Simulation summary

With r2SCAN+U, we obtain for La2Cu2Tc3O10 (P21/c) a cell volume per atom of 13.0 Å^3/atom.
With r2SCAN+rVV10, we obtain for SrCaAu2As2 (Pmma) a cell volume per atom of 23.2 Å^3/atom.
With r2SCAN+rVV10, we obtain for trigonal In2Ge2Te5 (P-3m1) a cell volume per atom of 32.5 Å^3/atom.
With r2SCAN+rVV10, we obtain for NaBi2VO6 (Cc) a cell volume per atom of 14.9 Å^3/atom.
With r²SCAN, we obtain for orthorhombic CaCo3O6 (calcium cobalt oxide) (Cmcm) a cell volume per atom of 11.0 Å^3/atom.
Calculations on monoclinic TiMoGe2 (titanium molybdenum germanide) (C2/c) (no spin) with r²SCAN yield a cell volume per atom of 16.2 Å^3/atom.
Calculations on monoclinic Ga2ZrO3 (gallium zirconium oxide) (P2_1/c) with r²SCAN yield a cell volume per atom of 13.8 Å^3/atom.
With r2SCAN+U, we obtain for monoclinic Cu2CdMn(AsO4)2 (C2/m) a cell volume per atom of 12.1 Å^3/atom.